formula	system	theory	remark	thermochemical reaction threshold ΔE(0 K) [eV]
the gas-phase dissociative ionization e⁻ + PbOF2 → PbOF + F⁺ + 2 e⁻	-	PBE0-D3(BJ)//ωB97X-D3(BJ)	not checked against measurements	19.52
gas-phase dissociative ionization e⁻ + Al(nPr)Cl2 → AlCl2⁺ + nPr + 2 e⁻	-	B2GP-PLYP-D3(BJ)//ωB97X-D3(BJ)	not checked against measurements	11.12
gas-phase dissociative ionization e⁻ + MoCpCl(CO)2 → MoCpCl(CO)⁺ + CO + 2 e⁻	-	r2SCAN-D4//ωB97X-D3(BJ)	not checked against measurements; a ground state's spin is unsure	8.69
the gas-phase dissociative ionization e⁻ + BF3 → BF2 + F⁺ + 2 e⁻	-	r2SCAN-D4//ωB97X-D3(BJ)	not checked against measurements	24.65
the gas-phase dissociative electron attachment e⁻ + ZnH(OEt) → Zn(OEt) + H⁻	-	r2SCAN-D4//ωB97X-D3(BJ)	not checked against measurements	2.69
the gas-phase dissociative electron attachment e⁻ + SiI(NMe2) → Si(NMe2) + I⁻	-	B2GP-PLYP-D3(BJ)//ωB97X-D3(BJ)	not checked against measurements	0.10
gas-phase dissociative electron attachment e⁻ + GaH2Ph → GaHPh + H⁻	-	PBE0-D3(BJ)//ωB97X-D3(BJ)	not checked against measurements	2.73
electron-induced ion-pair dissociation of gaseous CH2CN into CH2⁺ and CN⁻	parent molecule: cyanomethyl radical	ωB97M-V//ωB97X-D3(BJ)	not checked against measurements	12.27
the gas-phase ion-pair formation e⁻ + CrO2(NH2)2 → CrO(NH2)2⁺ + O⁻ + e⁻	-	ωB97M-V//ωB97X-D3(BJ)	not checked against measurements; unsure, as CCSD(T) disagrees; the double hybrid and the other functionals disagree; a structure keeps a stray imaginary mode	10.99
the gas-phase dissociative ionization e⁻ + SeO2Cl → SeO2⁺ + Cl + 2 e⁻	-	CCSD(T)//ωB97X-D3(BJ)	not checked against measurements	12.18
gas-phase dissociative ionization e⁻ + HfCpCl → HfCp + Cl⁺ + 2 e⁻	-	B2GP-PLYP-D3(BJ)//ωB97X-D3(BJ)	not checked against measurements; a ground state's spin is unsure; spin-contaminated	18.41
the gas-phase ion-pair formation e⁻ + SnH2(PMe3) → SnH2⁻ + PMe3⁺ + e⁻	-	r2SCAN-D4//ωB97X-D3(BJ)	not checked against measurements	7.49
gas-phase dissociative electron attachment e⁻ + CF3C≡CF → CF3⁻ + C2F	parent molecule: tetrafluoropropyne	CCSD(T)//ωB97X-D3(BJ)	not checked against measurements	3.64
MoCl2(NH2)⁻ + Cl dissociation channel of electron attachment to an isolated MoCl3(NH2) molecule	-	CCSD(T)//ωB97X-D3(BJ)	not checked against measurements	1.79
dissociative electron attachment to gas-phase NFCl2 giving NFCl⁻ (a weakly bound complex of fragments) + Cl	-	B2GP-PLYP-D3(BJ)//ωB97X-D3(BJ)	not checked against measurements; a ground state's spin is unsure	-0.36
gas-phase dissociative electron attachment e⁻ + ScCl3(NHMe2) → ScCl3⁻ + HNMe2	-	ωB97M-V//ωB97X-D3(BJ)	not checked against measurements	-0.12
the gas-phase dissociative ionization e⁻ + GeMe3(SMe) → GeMe2(SMe)⁺ + CH3 + 2 e⁻	-	ωB97M-V//ωB97X-D3(BJ)	not checked against measurements	9.48
gas-phase dissociative electron attachment e⁻ + SiPh(OMe) → SiPh⁻ + OCH3	-	PBE0-D3(BJ)//ωB97X-D3(BJ)	not checked against measurements	3.10
gas-phase dissociative ionization e⁻ + BCl3(SMe2) → BCl3⁺ + Me2S + 2 e⁻	-	B2GP-PLYP-D3(BJ)//ωB97X-D3(BJ)	not checked against measurements	12.08
gas-phase ion-pair formation e⁻ + Si(NMe2)2(OH) → Si(NMe2)2⁺ + OH⁻ + e⁻	-	PBE0-D3(BJ)//ωB97X-D3(BJ)	not checked against measurements	9.24
CCl⁻ + N dissociation channel of electron attachment to an isolated ClCN molecule	parent molecule: cyanogen chloride	ωB97M-V//ωB97X-D3(BJ)	not checked against measurements	6.75
electron-induced loss of a singly charged bromine cation from gas-phase AlBr2I leaving neutral AlBrI and 2 free electrons	-	ωB97M-V//ωB97X-D3(BJ)	not checked against measurements	15.84
gas-phase dissociative electron attachment e⁻ + PH2(NHMe) → PH2 + NHMe⁻	-	r2SCAN-D4//ωB97X-D3(BJ)	not checked against measurements	2.50
gas-phase ion-pair formation e⁻ + HfCpMe2 → HfMe2⁺ + Cp⁻ + e⁻	-	r2SCAN-D4//ωB97X-D3(BJ)	not checked against measurements	8.96
the gas-phase dissociative ionization e⁻ + InCl2(dmp) → InCl2 + dmp⁺ (rearranged) + 2 e⁻	dmp: 3-dimethylaminopropyl	ωB97M-V//ωB97X-D3(BJ)	not checked against measurements	8.52
gas-phase dissociative electron attachment e⁻ + Si(NMe2)2(OiPr) → Si(NMe2)(OiPr) + NMe2⁻	-	PBE0-D3(BJ)//ωB97X-D3(BJ)	not checked against measurements	1.51
the gas-phase dissociative ionization e⁻ + ClNO → NO⁺ + Cl + 2 e⁻	-	CCSD(T)//ωB97X-D3(BJ)	not checked against measurements	10.74
gas-phase dissociative ionization e⁻ + TaCl4(NHMe) → TaCl3(NHMe) + Cl⁺ + 2 e⁻	-	PBE0-D3(BJ)//ωB97X-D3(BJ)	not checked against measurements	16.81
dissociative electron attachment to gas-phase AsH(CF3) producing AsH⁻ and CF3	-	ωB97M-V//ωB97X-D3(BJ)	not checked against measurements	1.53
the gas-phase dissociative ionization e⁻ + SiMe2(OSiH3) → SiMe2⁺ + SiH3O + 2 e⁻	-	CCSD(T)//ωB97X-D3(BJ)	not checked against measurements	12.43
the gas-phase dissociative electron attachment e⁻ + SiH(NMe2)2 → Si(NMe2)2 + H⁻	-	B2GP-PLYP-D3(BJ)//ωB97X-D3(BJ)	not checked against measurements	1.32
gas-phase DEA reaction MnOCl + e⁻ → MnCl + O⁻	-	ωB97M-V//ωB97X-D3(BJ)	not checked against measurements; spin-contaminated	2.57